Q: What does isotropic Eliashberg theory in PBEsol give for Sr10Sb4O3 (I4/mmm)?
A: The superconducting T_c within the isotropic approximation to Eliashberg theory is 0.1 K.

Q: What does r²SCAN give for Pd7Mn (Fm-3m)?
A: The density is 11.12 g/cm³, the formation energy ΔE_cp relative to the most competing phases is -1 meV atom⁻¹ and the cohesive energy E_c is 4.18 eV per atom.

Q: What does r²SCAN+rVV10 give for Pd3BaSb2 (C2/m)?
A: The spectral bandwidth of optical hyperbolicity is 0.00 eV, the C* value in CIELAB colour space is 9, the L* colour parameter is 72.9, the red–green coordinate a* is 4, the b* color value (+ yellow, − blue) is 9 and the smallest principal plasma frequency ħω_p is 2.17 eV.

Task: estimate the r²SCAN result for In8NiSc2(112) surface (P4/mmm) (without spin polarization).
Answer: surface energy per unit area 0.74 J/m²